L10 PdNi (P4/mmm) was studied in MEAM (force field), where its shear modulus (Hill average) equals 66.09 GPa, its Young's modulus (Hill average) equals 177.5 GPa, its elastic constant C11 equals 294.3 GPa, its elastic constant C12 equals 116.2 GPa, its elastic constant C13 equals 158.6 GPa and its elastic constant C33 equals 236.6 GPa.